DFT results

At the LAK level, a neutral Ge antisite on the Zr site (site 1 of 2) in TiZr2GeO8 in Cmm2 (24-site supercell, all Δμ = 0 relative to the elemental phases) (remark: doubtful: it includes the strain energy of another functional's geometry) shows a defect formation energy of 5.9 eV.
At the DFT-PBEsol level, Ge on the Pd site in palladium ditelluride in P-3m1 (1 in every 9 substituted) (remark: doubtful) shows a density of states within about 0.4 eV of the Fermi level of 0.430 states/eV per atom.
At the rVV10 level, Mo2V2Se7Te in Cm shows a lattice constant a of 26.98 Å, a lattice constant b of 3.395 Å and a lattice constant c of 5.879 Å.
According to r2SCAN+D3(BJ), Sc on the Zr site in ZrTeSe4 in P2/m (1 in every 4 substituted) has a lattice constant a of 6.094 Å, a lattice constant b of 3.833 Å, a lattice constant c of 6.800 Å, a mean distance from the doped site to its 6 nearest neighbours of 2.718 Å and a change in volume per atom of -1.343 %.
According to OFR2, a neutral vacant P site (5-fold site) in Pd2Pt2Ca2P3 in I-4m2 (36-atom supercell) has a density of states within about 0.4 eV of the Fermi level of 0.408 states/eV per atom.
According to r2SCAN+D3(BJ)-ATM, a neutral vacant As site (next to 2 Al and 2 In) in ordered In0.25Ga0.5Al0.25As in Pmm2 (32-atom supercell) has a net spin moment of the cell of 0.926 μB and a largest spin moment on one atom of 0.109 μB.
According to DFT-PBEsol, the (100) surface of ScZr2Ni2 in P4/mbm (7.3 Å film) has a work function of 3.8 eV.
According to DFT-PBEsol, the (1 1 0) face of SnPb4SeTe4 in I4mm (6.4-Å-thick slab) has an electron affinity of 3.5 eV.
According to DFT-r2SCAN, Al substituting for Ga (site 3 of 3) in a sheet of InGa3Se4 (1 in 12) has a lattice constant a of 3.828 Å, a lattice constant b of 6.647 Å, a height between the outermost atoms of 5.068 Å, a mean distance from the doped site to its 4 nearest neighbours of 2.449 Å and a change in area per atom of -0.083 %.
According to DFT-PBEsol, the (1 1 0) face of TlBeCl3 in C2/m (20.4-Å-thick slab) has a surface energy of 0.1 J/m2.
At the DFT-PBEsol level, a (110) film of Mg2Rh (about 11 Å thick, with In for the outermost Mg) shows a work function of 4.5 eV.
At the DFT-PBEsol level, FeCoSb4 in P2/m shows a density of states within about 0.2 eV of the Fermi level of 0.525 states/eV per atom, a spin polarisation near the Fermi level of 1.16 % and a largest spin moment on one atom of 0.555 μB.